DFT results

Calculations on Hf at the bcc Mo Σ9 (114)[1-10] symmetric tilt GB (1 solute atom per 0.84 nm²) with r2SCAN (remark: not checked against measurements) yield a surface binding energy of the solute relative to a substitutional site in bulk Mo, negative for binding, at the most stable site on either fracture surface of -0.79 eV.